| crystal | space group | theory | result |
|---|---|---|---|
| Zr8MoSn2 | Immm, orthorhombic | r2SCAN | electric field gradient Vzz at Mo -14.9 ×10²¹ V/m²; Mo quadrupolar asymmetry parameter ηQ 0.27; Mo quadrupolar coupling constant CQ (absolute value) 7.94 MHz; highest NQR transition frequency for Mo 2.35 MHz; electric field gradient Vzz at Sn 4.46 ×10²¹ V/m²; Sn quadrupolar asymmetry parameter ηQ 0.66 |
| NiSbSe4 | P2/m | r²SCAN+rVV10 | electric field gradient Vzz at Ni 1.08 ×10²¹ V/m²; Ni quadrupolar asymmetry parameter ηQ 0.18; Ni quadrupolar coupling constant CQ (absolute value) 4.23 MHz; highest NQR transition frequency for Ni 2.12 MHz; electric field gradient Vzz at Sb -3.57 ×10²¹ V/m²; Sb quadrupolar asymmetry parameter ηQ 0.84 |
| SrHgO2 | R-3m | r2SCAN | electric field gradient Vzz at Sr 5.65 ×10²¹ V/m²; Sr quadrupolar asymmetry parameter ηQ 0.00; Sr quadrupolar coupling constant CQ (absolute value) 41.7 MHz; highest NQR transition frequency for Sr 6.95 MHz; electric field gradient Vzz at O 13.4 ×10²¹ V/m²; O quadrupolar asymmetry parameter ηQ 0.00 |
| UIClF | R3m | r²SCAN+rVV10 | electric field gradient Vzz at I 6.50 ×10²¹ V/m²; I quadrupolar asymmetry parameter ηQ 0.03; I quadrupolar coupling constant CQ (absolute value) 108 MHz; highest NQR transition frequency for I 32.4 MHz; electric field gradient Vzz at Cl -0.126 ×10²¹ V/m²; Cl quadrupolar asymmetry parameter ηQ 0.28 |
| Ni3CuZn4 | I4/mmm, tetragonal | r2SCAN | electric field gradient Vzz at Cu 3.16 ×10²¹ V/m²; Cu quadrupolar asymmetry parameter ηQ 0.00; Cu quadrupolar coupling constant CQ (absolute value) 16.8 MHz; highest NQR transition frequency for Cu 8.42 MHz; electric field gradient Vzz at Zn 1.78 ×10²¹ V/m²; Zn quadrupolar asymmetry parameter ηQ 0.88 |
| Pd8Cu2In | C2/m, monoclinic | r2SCAN | electric field gradient Vzz at Cu -0.69 ×10²¹ V/m²; Cu quadrupolar asymmetry parameter ηQ 0.42; Cu quadrupolar coupling constant CQ (absolute value) 3.69 MHz; highest NQR transition frequency for Cu 1.90 MHz; electric field gradient Vzz at In 2.09 ×10²¹ V/m²; In quadrupolar asymmetry parameter ηQ 0.46 |
| UO2(H3PO2)(H2PO2)2 | P212121 | r2SCAN | electric field gradient Vzz at U 100 ×10²¹ V/m²; U quadrupolar asymmetry parameter ηQ 0.21 |
| Er2FeGa8 | P4/mmm, tetragonal | r2SCAN | electric field gradient Vzz at Fe 1.11 ×10²¹ V/m²; Fe quadrupolar asymmetry parameter ηQ 0.00 |